Within HSE06 on r2SCAN geometries, InAs (F-43m) with Ge on 6.25% of the In sites (1.1×10²¹ cm⁻³) (periodic array of neutral dopants, at the undoped r2SCAN+rVV10 lattice, no spin-orbit coupling) (remark: not checked against measurements) is found to have a shift of the valence band edge on doping (aligned at the host's cores) of -0.060 eV, a spectral weight kept by the valence band edge of 98 %, a share of the valence band edge on Ge of 0.8 %, a shift of the conduction band edge on doping (aligned at the host's cores) of -0.295 eV, a spectral weight kept by the conduction band edge of 91 % and a share of the conduction band edge on Ge of 5.9 %.

Within r2SCAN+rVV10//rev-vdW-DF2, Ta(HCl)(NH) adsorbed on the nitrogen-terminated (10-11) face of epsilon-phase TaN (remark: the same calculation in rev-vdW-DF2 missed its lab check; some starts fell apart, so it may be short-lived) is found to have a formation energy (against Ta(s), HCl(g), NH3(g) and H2(g)) of -0.91 eV.

the formation of the Mn(CO)4⁺/Cl⁻ ion pair in electron collisions with free MnCl(CO)4 molecules was studied in B2GP-PLYP-D3(BJ)//ωB97X-D3(BJ) (remark: not checked against measurements; a ground state's spin is unsure), where its thermochemical threshold energy at 0 K equals 8.18 eV.

An O atom (neighbours Zn at 1.96 Å (which has 3 O), In at 2.16 Å (6 O), In at 2.16 Å (5 O), In at 2.31 Å (6 O); 3.15 Å from the defect) at an O vacancy (charge +1; the missing O was bonded to 1 In and 3 Zn; nearest metals Zn at 1.5 Å, Zn at 2.1 Å, In at 2.5 Å, Zn at 3.5 Å and Ga at 3.6 Å) in amorphous phase of In-Ga-Zn-O with 2:1:2 cation stoichiometry was studied in LAK on r2SCAN geometries (remark: a learned potential made the glass; it may ionize in a larger cell; this form is never the stable one in HSE06), where its net s spin on the atom (in its PAW sphere) equals 0.003 electrons and its net p spin on the atom (in its PAW sphere) equals 0.029 electrons.

Within PW6B95-D3(BJ)//ωB97X-D3(BJ), the gas-phase reaction Ru(tmm)(CO)2 + Si(OOH)(OSiH3)3 → RuH(OOSi(OSiH3)3)(tmm)(CO)2 (second reactant: a molecular model of a hydroperoxide; surface modeled: silica; tmm: trimethylenemethane) (remark: not checked against measurements) is found to have an activation enthalpy at 298 K (from separated reactants, singlet path) of 56.5 kJ/mol.

Within harmonic transition-state theory on RPBE//rev-vdW-DF2, the decomposition of surface-bound CH3C(CH)CHC(CH3)CH2O to surface-bound CH3C(C)CHC(CH3)CH2O and hydrogen adatom on Ru(0001) is found to have a log10 of the forward rate constant in s⁻¹ (200 °C) of 11.6, a log10 of the forward rate constant in s⁻¹ (300 °C) of 11.9, a log10 of the forward rate constant in s⁻¹ (400 °C) of 12.1 and a log10 of the backward rate constant in s⁻¹ (300 °C, per site at unit coverages) of 7.8.

Within HSE06 on r2SCAN+rVV10 geometries, an isolated slab with 6 metal-atom layers built from bulk ferroelectric Pca21 Hf0.5Zr0.5O2 in the (010) orientation (polar axis c, Hf and Zr in alternate planes, with 1 × (O replaced by 2 F) on each face per 27 Å² cell) (remark: not checked against measurements) is found to have a surface energy (mean of both faces, relative to the crystal and free HF and H2O at 0 K) of 0.3 J/m2, an energy relative to the bulk monoclinic (P21/c) phase and free HF and H2O at 0 K of 160.7 meV per cation, an energy of the crystal that it was cut from relative to the bulk monoclinic (P21/c) phase of 66.5 meV per cation, an energy change from the bare film (per O replaced by 2 F, taking up HF and giving off H2O, negative if favorable) of -2.466 eV, a magnitude of the difference between its faces' vacuum levels of 0.01 eV and a change in ionisation energy from the bare film (from the bulk band edge, mean of both faces) of 1.27 eV.

solid Ru(C14H24OSi2)(CO)3 (C14H24OSi2 has SMILES C[Si](C)(C)C1=C2CCCC2=C([Si](C)(C)C)C1=O) (molecular crystal, space group P212121, 4 formula units per primitive cell) was studied in rev-vdW-DF2 (remark: this method missed its lab check on differences between like compounds; this functional's sublimation energies depend on the pseudopotentials), where its static sublimation energy (no vibrations) equals 122.5 kJ/mol, its sublimation enthalpy at 298 K (estimated as the static energy minus 2RT) equals 117.6 kJ/mol, its energy to separate the crystal into unrelaxed molecules equals 126.7 kJ/mol and its energy change of a free molecule on relaxing from its shape in the crystal equals -4.2 kJ/mol.

An O atom (neighbours Ga at 1.82 Å (which has 4 O), Zn at 1.97 Å (3 O), In at 2.09 Å (5 O); 2.41 Å from the defect) at an O vacancy (charge 0; the missing O was bonded to 1 In, 1 Ga and 1 Zn; nearest metals Zn at 1.7 Å, Ga at 1.7 Å, In at 2.5 Å, Ga at 2.6 Å and In at 2.9 Å) in InGaZnO4 with an amorphous structure was studied in r²SCAN (remark: such values missed their lab check; a learned potential made the glass; includes a lasting rearrangement of the glass), where its quadrupole coupling C_Q of ¹⁷O equals 5.48 MHz and its field-gradient asymmetry η equals 0.37.

Hf-substituted perovskite CaTiO3 (4 Hf on Ti sites per 8 formula units) (one quasi-random cell, stress-free, space group P1, pseudocubic axes a ≤ b ≤ c) was studied in PBEsol (remark: the same calculation in PBEsol on the r2SCAN+rVV10 structure missed its lab check), where its optical permittivity along a equals 5.03, its optical permittivity along b equals 5.08 and its optical permittivity along c equals 5.08.

the R3m phase of InGaZnO4 with silicon impurities occupying 6.25% of the zinc lattice sites (7.7×10²⁰ per cm³) (crystal with Ga and Zn in separate layers, periodic array of neutral dopants, at the undoped r2SCAN lattice, site symmetry m, no spin-orbit coupling) was studied in TASK on r2SCAN geometries (remark: the same calculation in HSE06 missed its lab check), where its Fermi level above the valence band edge equals 3.941 eV, its rise of the absorption edge equals 1.304 eV, its optical effective mass of the electrons equals 0.508 m_e and its unscreened plasma energy equals 2.04 eV.

Ni(111) with adsorbed CH3CH2OH was studied in rev-vdW-DF2 (remark: this method missed its lab check on binding energies), where its harmonic free energy of adsorption at 10 Pa (200 °C) equals 0.55 eV, its harmonic free energy of adsorption at 10 Pa (300 °C) equals 0.79 eV and its harmonic free energy of adsorption at 10 Pa (400 °C) equals 1.02 eV.